Calculated properties

We ran MACE-MPA-0 (machine-learned potential) on WTi$_3$Si$_2$V$_2$ (space group Pm) (remark: doubtful; without LO-TO splitting) and found that its top optical phonon is 300 cm-1.
When MgZnO2 (space group Cm) (at 6 GPa) is calculated with PET-OMat-S (machine-learned potential), the volume is 11.8 Å³/atom.
When YPbPS (space group P4/mmm) (-1.5% isotropic strain within the (001) plane) is calculated with MACE-MPA-0 (machine-learned potential), the energy relative to the unstrained cell is 6.395 meV/atom and the mean in-plane stress, positive in tension is -2.869 GPa.
We ran LDA+U on ordered Zn$_{0.5}$Cd$_{0.5}$Se (space group P3m1) (+3.6% isotropic strain within the (0001) plane) and found that its mean electron mass is 0.08 m_e.
When Tm$_5$Co$_2$Sb (space group I4/mcm) is calculated with PBE, the energy of formation is -0.45 eV/atom.
When Hf$_2$Fe$_4$SnC (space group P4/mmm) (lattice parameters set to Ti$_2$Fe$_4$SnC values) is calculated with r2SCAN (remark: doubtful), the density of states within about 0.2 eV of the Fermi level is 0.080 states/eV per atom.
We ran PBEsol on ZrGe$_2$SiO$_8$ (space group Cmm2) and found that its calculated band gap is 2.28 eV.
We ran r2SCAN on ordered MoS$_{0.5}$Se$_{1.5}$ (space group P$\bar{3}$m1) (5% unlike-species pairs, P$\bar{3}$m1 ordering) (remark: doubtful: it includes the strain energy of another functional's geometry) and found that its energy relative to the P3m1 order is 0.866 meV/atom.
We ran SevenNet-l3i5 (machine-learned potential) on Mg$_6$SSe$_5$ (space group R3) and found that its bulk modulus is 46 GPa.
We ran PBEsol on 4H-germanium and found that its lowest optical phonon at the zone centre (negative if imaginary) is 46.28 cm⁻¹.
When InSc$_5$N$_6$ (space group Cm) is calculated with r2SCAN, the mean electron mass is 0.56 m_e.
We ran PET-OMAD-S (machine-learned potential) on AuZn3 (space group Pm-3m) (on the lattice of AuCu3) and found that its shear modulus (Hill average) is 49.71 GPa, its Young's modulus (Hill average) is 138.6 GPa, its elastic constant C11 is 252.9 GPa, its elastic constant C12 is 200.9 GPa and its elastic constant C44 is 76.60 GPa.
When SnCdO$_2$ (space group Aem2) is calculated with LDA, the mean electron mass is 1.45 m_e.
When ordered GaAs$_{0.75}$Sb$_{0.25}$ (space group Pmm2) is calculated with GFN1-xTB (tight binding) (remark: without LO-TO splitting), the top optical phonon is 225 cm-1.
We ran optB86b-vdW on Nb$_4$VN$_5$ (space group I4/mmm) and found that its density of states within about 0.2 eV of the Fermi level is 0.562 states/eV per atom, its spin polarisation near the Fermi level is 17.63 % and its largest spin moment on one atom is 1.010 μB.
When BaTiO3 (space group Amm2) (+1% biaxial strain in the (001) plane, other dimensions held) is calculated with PBE, the energy relative to the unstrained cell is 2.310 meV/atom and the mean in-plane stress, positive in tension is 3.004 GPa.
When In$_4$AlGa$_3$N$_7$P (space group Pm) (+4.5% isotropic strain within the (001) plane) is calculated with PBE, the longest distance from P to its first shell of neighbours is 2.510 Å and the strain normal to the (001) plane is -3.386 %.
We ran PBEsol on Hf$_4$AuCu (space group C2/m) (-3% isotropic strain within the (001) plane) and found that its calculated band gap is 0.00 eV.
We ran GFN1-xTB (tight binding) on NbW2MoS8 (space group Pmm2) and found that its lowest optical phonon at the zone centre (negative if imaginary) is 20.35 cm⁻¹.
We ran PBE0@PBE on ordered Ga$_{0.75}$Al$_{0.25}$P (space group Amm2) (-1.5% isotropic strain within the (001) plane) and found that its calculated band gap is 2.75 eV.
When ordered Sc$_{0.8}$In$_{0.2}$N (space group R$\bar{3}$m) (+0.8% isotropic strain within the (0001) plane) is calculated with PBEsol, the strain normal to the (0001) plane is -0.397 %.
We ran PBEsol on alpha-silicon nitride (space group P31c) (-0.5% isotropic strain within the (11$\bar{2}$0) plane) (remark: doubtful) and found that its hole mass (harmonic mean over directions) is 1.349 m_e.
We ran PBE on MnZnO$_2$ (space group Pmc2$_1$) (-2% isotropic strain within the (001) plane) and found that its net moment is 1.25 μB/atom.
We ran HSE03 on ScGa$_2$N$_3$ (space group P3m1) and found that its calculated band gap is 3.37 eV.